First-principles data

P$_{2}$Sr$_{3}$ (P$\bar{3}$m1), neutral vacant Sr site (12-fold site), 30-site supercell, μ_P at the P-rich limit by r²SCAN (remark: doubtful: it relaxed to a cell whose proportions differ from the given one's by over 8%) -> formation energy 1.8 eV
Au$_{2}$GaMg (P6$_{3}$/mmc), (10$\bar{1}$0) surface plane, film thickness 3.8 Å by r²SCAN (remark: doubtful) -> density of states within about 0.2 eV of the Fermi level 0.322 states/eV per atom
Pd2Cu2InSn (I4mm), (100) surface, 3.8 Å film by r²SCAN -> surface energy 1.1 J/m2
CoPtNi5 (R3m) by OFR2 (remark: doubtful: it includes the strain energy of another functional's geometry) -> formation energy 0.1 eV/atom